DFT results

crystal & space group & functional & remark & result \\
\hline
β-(In₀.₁₂₅Ga₀.₈₇₅)₂O₃/β-Al₀.₂₅In₀.₅Ga₁.₂₅O₃ heterostructure, (010) orientation, at the in-plane lattice constant of β-Al₀.₂₅In₀.₅Ga₁.₂₅O₃ & - & a dielectric-dependent hybrid + SOC & this method failed a lab check: barrier for holes & valence band offset of β-(In0.125Ga0.875)2O3 with respect to β-Al0.25In0.5Ga1.25O3 -0.103 eV \\
rhombohedral Ga₂O₃ (0001) grown on MoSe₂ (0001) & - & r²SCAN+rVV10 with HSE06 band edges & - & valence band offset of Ga₂O₃ with respect to MoSe₂ -2.18 eV; conduction band offset of Ga₂O₃ with respect to MoSe₂ 1.05 eV \\
TiS₃ (101̄) grown on Si (110), coincidence cell 4 & - & r²SCAN+rVV10 with HSE06 band edges & - & valence band offset of TiS₃ with respect to Si 0.275 eV; conduction band offset of TiS₃ with respect to Si 0.246 eV \\
Fm-3m Pd(111) on P-6m2 WN(0001) & - & r²SCAN+rVV10 & - & interfacial work of separation 6.31 J m-2; shortest nearest-neighbour distance across the interface 2.67 Å; Φ(Pd) − Φ(WN) -0.0788 eV \\
Cd₄Te₂SeS & I4̄, tetragonal & r2SCAN & - & calculated bandgap energy 1.1 eV \\
Fm-3m K2SnCl6(110) on Fd-3m Si(110), fit 2 & - & r²SCAN+rVV10 with HSE06 band edges & - & valence band offset of K₂SnCl₆ with respect to Si -3.50 eV; conduction band offset of K₂SnCl₆ with respect to Si -0.923 eV \\
PrN (100) with a RbTmS₂ (101̄1) overlayer, coincidence cell 2 & - & r²SCAN+rVV10 & - & interfacial work of separation 0.326 J m-2; shortest nearest-neighbour distance across the interface 3.30 Å; potential step due to the interface dipole -1.24 eV \\
MgO (100) with a SiC₂N₄ (100) overlayer & - & r²SCAN+rVV10 & - & interfacial work of separation 1.27 J m-2; shortest nearest-neighbour distance across the interface 1.67 Å; potential step due to the interface dipole 3.45 eV \\